SnTe3(100) surface [P4/nmm, No. 129], t_film = 11.0 Å by DFT-PBEsol (remark: doubtful) → N(E) within ~0.2 eV of EF 0.381 states/eV per atom
Mg5In(100) surface [Amm2, No. 38], t_film = 9.7 Å by DFT-PBEsol (remark: doubtful) → N(E) within ~0.2 eV of EF 0.440 states/eV per atom
PtCu5Zn6(001) surface [Immm, No. 71], t_film = 17.2 Å by DFT (r2SCAN) → N(E) within ~0.2 eV of EF 0.292 states/eV per atom
Ca2Au6Sb(10-10) surface [P-3m1, No. 164], t_film = 5.5 Å by DFT (r2SCAN) (remark: doubtful) → N(E) within ~0.2 eV of EF 0.397 states/eV per atom
Mg3PtAl3Ge2 [P-62m], (10-10) surface, 5.8 Å film by v2-sregTM → N(E) within ~0.2 eV of EF 0.364 states/eV per atom
Nb8Pt(100) surface [I4/mmm, No. 139], t_film = 9.7 Å by hybrid DFT (HSE06) → N(E) within ~0.2 eV of EF 0.817 states/eV per atom
CaYZn4 [Immm, No. 71] by EV93 → N(E) within ~0.2 eV of EF 0.583 states/eV per atom
K4PdAs2(11-20) surface [R-3m, No. 166], t_film = 8.3 Å by DFT (r2SCAN) → N(E) within ~0.2 eV of EF 0.866 states/eV per atom
TaCo2B4 [Immm], (001) surface, 12.4 Å film by hybrid DFT (HSE06) → N(E) within ~0.2 eV of EF 0.314 states/eV per atom
TiTaCu(100) surface [P4/nmm, No. 129], t_film = 9.5 Å by r2SCAN+D3(BJ) → N(E) within ~0.2 eV of EF 0.920 states/eV per atom
MnCo5Ga4 [P4/mmm], (101) surface, 11.1 Å film by DFT-PBEsol → N(E) within ~0.2 eV of EF 0.632 states/eV per atom, spin polarization near the Fermi level 8.33 %, maximum spin magnetic moment on a single atom 3.254 μ_B
ZrCd(001) surface [P4/nmm, No. 129], t_film = 8.9 Å by v2-sregTM → N(E) within ~0.2 eV of EF 1.482 states/eV per atom
Rh3Pt(110) surface [P4/mmm, No. 123], t_film = 3.8 Å by DFT (r2SCAN) (remark: doubtful) → N(E) within ~0.2 eV of EF 2.075 states/eV per atom
Zr4ZnIn [C2/m], (100) surface, 14.6 Å film by HISS → N(E) within ~0.2 eV of EF 0.555 states/eV per atom
Ag4CuZn5(110) surface [P4/mmm, No. 123], t_film = 4.2 Å by DFT-PBEsol (remark: doubtful) → N(E) within ~0.2 eV of EF 0.302 states/eV per atom
Mg4Sc5Rh(101) surface [P4/mmm, No. 123], t_film = 9.6 Å by DFT (r2SCAN) (remark: doubtful) → N(E) within ~0.2 eV of EF 1.229 states/eV per atom
MnCo2Al, (110)-oriented film, thickness ≈ 10 Å, Si substituted for the outermost Al by hybrid DFT (HSE06) → N(E) within ~0.2 eV of EF 0.357 states/eV per atom, spin polarization near the Fermi level -2.25 %, maximum spin magnetic moment on a single atom 3.935 μ_B
Ti3Ta2C4(001) surface [C2/m, No. 12], t_film = 19.6 Å by SCAN+rVV10 → N(E) within ~0.2 eV of EF 0.413 states/eV per atom
BaCo2B2(100) surface [I4/mmm, No. 139], t_film = 12.6 Å by DFT-PBEsol → N(E) within ~0.2 eV of EF 0.572 states/eV per atom
VMo2 [Cmcm, No. 63] by r2SCAN+SOC → N(E) within ~0.2 eV of EF 0.510 states/eV per atom
LaNiCu2(001) surface [P-1, No. 2], t_film = 12.0 Å by DFT (r2SCAN) → N(E) within ~0.2 eV of EF 0.568 states/eV per atom
CdSn4Te5 [I4/mmm] by hybrid DFT (HSE06) → N(E) within ~0.2 eV of EF 0.052 states/eV per atom
Hf2ZrNbN3(11-20) surface [R3m, No. 160], t_film = 7.9 Å by hybrid DFT (HSE06) → N(E) within ~0.2 eV of EF 0.371 states/eV per atom
IrCo4Pt(11-20) surface [P-3m1, No. 164], t_film = 7.8 Å by DFT (r2SCAN) → N(E) within ~0.2 eV of EF 0.810 states/eV per atom, spin polarization near the Fermi level -59.31 %, maximum spin magnetic moment on a single atom 2.150 μ_B
YCuSi [P6_3/mmc, No. 194] by r2SCAN+D3(BJ)-ATM → N(E) within ~0.2 eV of EF 0.412 states/eV per atom
IrRhNi2Al4, (11-20) film, about 8 Å thick ({110} on the underlying cubic axes), with Ag for the outermost Al by DFT-PBEsol → N(E) within ~0.2 eV of EF 0.654 states/eV per atom
V6Mo2Mn [C2/m], (010) surface, 6.4 Å film by hybrid DFT (HSE06) → N(E) within ~0.2 eV of EF 0.773 states/eV per atom
β-Nb2C [P-31m] by DFT (r2SCAN) → N(E) within ~0.2 eV of EF 0.421 states/eV per atom
Fe4Pt5Ni(101) surface [P4/mmm, No. 123], t_film = 10.6 Å by DFT (r2SCAN) → N(E) within ~0.2 eV of EF 0.632 states/eV per atom, spin polarization near the Fermi level -51.50 %, maximum spin magnetic moment on a single atom 3.417 μ_B
NiAgAl3(11-20) surface [R3m, No. 160], t_film = 7.1 Å by HSE12s (remark: doubtful) → N(E) within ~0.2 eV of EF 0.328 states/eV per atom
SrRh2As2 [I4/mmm], (101) surface, 19.1 Å film by DFT (r2SCAN) → N(E) within ~0.2 eV of EF 0.485 states/eV per atom
Ca3Zn2Ge4(010) surface [C2/m, No. 12], t_film = 4.2 Å by optB88-vdW → N(E) within ~0.2 eV of EF 0.555 states/eV per atom